Computed values

crystal & space group & case & theory & remark & result \\
\hline
one F atom on free-standing monolayer h-BN with a four-atom hole (one N and its three neighbours) whose 6 rim atoms are replaced by O & - & activated complex for permeation & RPBE-D3(0) on r2SCAN+rVV10 geometries & - & total magnetization 1 Bohr magnetons \\
amorphous HfO$_{2}$ with 6.7 OH/nm² & - & reaction TiCl4 → TiCl3* + Cl*, 1.19 nm² supercell & optB88-vdW//r2SCAN+rVV10 & r2SCAN+rVV10 missed its lab check on barriers; a lower path may exist; a proton moves first, over the path's highest saddle; one patch of a glass that a learned potential made & transition-state energy of a proton's move on adsorption (relative to the separated reactants) -1.20 eV \\
wurtzite AlN co-doped with Mg (8.33% of cation sites) and Ti (8.33% of cation sites) & - & (0001) film, ε$_{xx}$ = ε$_{yy}$ = 0%, single SQS cell (Al$_{40}$Mg$_{4}$Ti$_{4}$N$_{48}$) & r²SCAN & the same calculation in HSE06 missed its lab check & computed band-gap energy (counting any defect levels) 2.28 eV \\
Ta4N3 & I4/mmm & Mo migration by the interstitial mechanism, an ordered alloy & RPBE on r2SCAN geometries & not checked against measurements; a lower path may be missing & migration barrier in all three dimensions 2.37 eV; highest saddle-point energy along the Mo diffusion path relative to bulk Mo 10.26 eV \\
ClF3 adsorbed on amorphous SiO2 with 4.1 OH per nm² & - & coverage 0.69 per nm², intact & HSE06-D3//r2SCAN+rVV10 & the same calculation in r2SCAN+rVV10 missed its lab check; one small patch, and a learned potential made the glass; the surface is metastable, as it has a lower form & E$_{ads}$ (negative for stable adsorption) -0.58 eV \\
initially clean Si(100)-p(2×2) (asymmetric dimers) with 10.2 F/nm² added & - & recoil ejection of F from the surface, F recoil perpendicular to and away from the surface, outermost site, 1 F–Si surface bond, cell area 1.18 nm², 0 K & r2SCAN+rVV10 on r2SCAN geometries & the same calculation in r2SCAN missed its lab check on differences between elements' cohesive energies & rigid dissociation energy for loss of neutral F (no atoms relaxed) 5.78 eV \\
Pt$_{5}$Ca & #191 & relaxed using the r2SCAN functional & r²SCAN & - & ρλ along the a axis at constant λ 14.4 ×10⁻¹⁶ Ω m²; (ρ₀λ)_c, constant mean free path 8.52 ×10⁻¹⁶ Ω m²; resistivity-mean free path product ρλ in the constant-λ approximation (from the orientationally averaged conductivity) 11.7 ×10⁻¹⁶ Ω m² \\
hydroxylated α-Al$_{2}$O$_{3}$ (0001) facet with bridge-bonded OH at a surface concentration of 15.3/nm² & - & surface O atom (bonded to H and Al, and to Al of the adsorbate; donating 2 H bonds to O; 0.2 Å above the adsorbate-free surface's top heavy atom) beside the adsorbed product of the step O-H* + O-AlEt2* → (O)2AlEt* + C2H6 (earlier: AlEt3 monomer binds at O-H and loses Et as C2H6), adsorbed at an areal density of 0.73/nm² & r2SCAN+rVV10 & the product may have lower forms & oxygen–hydrogen bond length 0.98 Å; oxygen–aluminum bond length 1.87 Å; length of the O-Al bond to the adsorbed species 1.87 Å; shortest donated H···O hydrogen-bond length 2.06 Å \\